Computed values

compound & symmetry & method & result \\
\hline
Mg2FeAsO6 & R3, rhombohedral & r2SCAN+U & single-axis rms displacement u_rms (Mg, 0 K) 0.048 Å; single-axis rms displacement u_rms (Fe, 0 K) 0.038 Å; single-axis rms displacement u_rms (As, 0 K) 0.031 Å; single-axis rms displacement u_rms (O, 0 K) 0.051 Å \\
Rb2MnBr4 & I4/mmm, tetragonal & r2SCAN+U+rVV10 & single-axis rms displacement u_rms (Rb, 0 K) 0.061 Å; single-axis rms displacement u_rms (Mn, 0 K) 0.051 Å; single-axis rms displacement u_rms (Br, 0 K) 0.058 Å \\
Ca6RuO8 & Fm-3m, cubic & r²SCAN & single-axis rms displacement u_rms (Ca, 0 K) 0.045 Å; single-axis rms displacement u_rms (Ru, 0 K) 0.031 Å; single-axis rms displacement u_rms (O, 0 K) 0.055 Å \\
Al2CrS4 & P-1, triclinic & r²SCAN & single-axis rms displacement u_rms (Al, 0 K) 0.053 Å; single-axis rms displacement u_rms (Cr, 0 K) 0.056 Å; single-axis rms displacement u_rms (S, 0 K) 0.049 Å \\
rutile cobalt(II) fluoride & - & r2SCAN+U & single-axis rms displacement u_rms (Co, 0 K) 0.041 Å; single-axis rms displacement u_rms (F, 0 K) 0.063 Å \\
CaMg6VO8 & P4/mmm, tetragonal & r2SCAN+U & single-axis rms displacement u_rms (Ca, 0 K) 0.039 Å; single-axis rms displacement u_rms (Mg, 0 K) 0.049 Å; single-axis rms displacement u_rms (V, 0 K) 0.037 Å; single-axis rms displacement u_rms (O, 0 K) 0.053 Å \\
Na6CdO4 & P4_2/nmc, tetragonal & r²SCAN & single-axis rms displacement u_rms (Na, 0 K) 0.063 Å; single-axis rms displacement u_rms (Cd, 0 K) 0.040 Å; single-axis rms displacement u_rms (O, 0 K) 0.061 Å \\
monoclinic copper germanium sulfide & Cc, monoclinic & r²SCAN & single-axis rms displacement u_rms (Cu, 0 K) 0.052 Å; single-axis rms displacement u_rms (Ge, 0 K) 0.041 Å; single-axis rms displacement u_rms (S, 0 K) 0.050 Å \\